Calculations on an O_i^{0} center in ScGaO3 in P6_3/mmc (30-atom host supercell, chemical potentials taken from the elemental phases) with vdW-DF-C09 (remark: doubtful: it includes the strain energy of another functional's geometry) yield a formation enthalpy of 0.27 eV.

Calculations on an O_i^{0} center in Ti7Co6 in R-3m (Co-rich limit, 52-atom supercell) with DFT (r2SCAN) yield a formation enthalpy of -2.79 eV.